{"formula": "Ag2YAuCl6", "sg": "Fm-3m, No. 225", "xc": "MS2", "remark": "doubtful", "DOS near E_F (about ±0.2 eV) [states/eV per atom]": 0.142}
{"formula": "GaAl2Sb3", "sg": "P3m1", "case": "at 4 GPa", "xc": "DFT (PBE)", "mean atomic volume [Å³/atom]": 28.2}
{"formula": "Na3CaBiSe4", "sg": "P-43m", "xc": "DFT (PBE)", "conduction-band effective mass [m₀]": 0.61}
{"formula": "In5Ga3Te8", "sg": "C2", "xc": "r2SCAN meta-GGA", "ΔH_f [eV/atom]": -0.36}
{"formula": "In2Al5", "sg": "C2/m, No. 12", "case": "under biaxial strain of +0.5% in the (100) plane", "xc": "DFT-LDA", "DOS near E_F (about ±0.2 eV) [states/eV per atom]": 0.390, "strain energy [meV/atom]": 0.110, "mean in-plane stress σ_∥ (positive = tensile) [GPa]": 0.370}
{"formula": "W3ReS4Te4", "sg": "Pm, No. 6", "xc": "LAK", "remark": "doubtful: it includes the strain energy of another functional's geometry", "ΔH_f [eV/atom]": -0.27}
{"formula": "CuSbF4", "sg": "Cmmm, No. 65", "case": "at 6 GPa", "xc": "DFT (PBEsol)", "mean atomic volume [Å³/atom]": 13.6}
{"formula": "NaCuCl2", "sg": "P3m1, No. 156", "xc": "PBE+SOC", "conduction-band effective mass [m₀]": 0.33}